Computed values

HSE06 hybrid DFT run on monoclinic hafnium oxide (No. 14), complex formed by calcium replacing hafnium and tin replacing hafnium, charge -1, spin 1/2, about C1 symmetry, nucleus: Ca with 7 O at 2.19 to 2.44 Å, part of the defect, 2.44 Å from the atom with the most spin (remark: this charge is never the stable one; the isotropic part lacks core polarization) finished: principal ⁴³Ca hyperfine coupling smallest in magnitude = -4.59 MHz, ⁴³Ca principal hyperfine constant A_2 (middle in magnitude) = -4.59 MHz, ⁴³Ca principal hyperfine constant A_3 (largest in magnitude) = -9.09 MHz
HSE06 hybrid DFT run on α-alumina (No. 167), complex formed by calcium replacing aluminum and magnesium replacing aluminum, charge -1, spin 1/2, about C1 symmetry, nucleus: Ca with 6 O at 2.08 to 2.33 Å, part of the defect, 2.12 Å from the atom with the most spin (remark: the isotropic part lacks core polarization) finished: principal ⁴³Ca hyperfine coupling smallest in magnitude = -10.0 MHz, ⁴³Ca principal hyperfine constant A_2 (middle in magnitude) = -10.1 MHz, ⁴³Ca principal hyperfine constant A_3 (largest in magnitude) = -22.9 MHz
HSE06 hybrid DFT run on wurtzite aluminum nitride (No. 186), complex formed by calcium replacing aluminum and titanium replacing aluminum, charge +1, spin 1/2, about C1 symmetry, nucleus: Ca with 5 N at 2.16 to 2.84 Å, part of the defect, 2.21 Å from the atom with the most spin (remark: the isotropic part lacks core polarization) finished: principal ⁴³Ca hyperfine coupling smallest in magnitude = -8.97 MHz, ⁴³Ca principal hyperfine constant A_2 (middle in magnitude) = -9.13 MHz, ⁴³Ca principal hyperfine constant A_3 (largest in magnitude) = -34.7 MHz